DFT results

HISS run on CaSc2Pt3 [P4/mmm], (110) surface, 9.2 Å film finished: work function = 3.4 eV
PBEsol run on Y4SnC2Bi [P-6m2, No. 187], neutral missing C atom, 32 atoms per supercell finished: density of electronic states g(E) within roughly 0.4 eV on either side of the Fermi level = 0.419 states/eV per atom